First-principles data

ωB97M-V/SMD//B3LYP-D4 with no outer waters predicts that the aqueous conversion of [Mn(NH3)(H2O)6]²⁺ (pentagonal bipyramidal, sextet) to [Mn(NH3)(H2O)4]²⁺ (trigonal bipyramidal, sextet) (atom balance closed with H2O(liq)) (remark: not checked against measurements) has a standard Gibbs free energy change at 25 °C of -8.1 kJ mol⁻¹.
r2SCAN+rVV10 predicts that an unsupported 8-cation-layer slab model of the (0001) surface of α-Al2O3 (corundum, R-3c) (top and bottom surfaces each with 1 additional O bonded as peroxide per 20 Å² in-plane cell, indices in the 4.8 × 4.8 × 13.0 Å basis) (remark: not checked against measurements; the k-mesh can miss a band edge) has an ionization energy averaged over both surfaces of 7.14 eV, an E_ea averaged over the two sides of 2.85 eV and a calculated band gap (counting any surface states) of 4.3 eV.
r2SCAN gives substitutional indium on the scandium site in cubic scandium oxide (8a site, CN = 6 (O), d_avg = 2.12 Å) an indium Bader net charge at a total defect charge of 0 of 1.98 e and an indium Bader net charge at a total defect charge of -2 of 0.84 e.
LAK + Boltzmann transport with a constant mean free path gives La5B2N6 in C2/m (r2SCAN structure, axes b < c < a) (remark: the same calculation in r2SCAN missed its lab check; so anisotropic that a polycrystal's value can lie far from the mean) a directional mean of the ordinary Hall coefficient for ω_cτ ≪ 1 at 295 K (R_H < 0 for electrons) of -25.2 ×10⁻¹⁰ m³/C.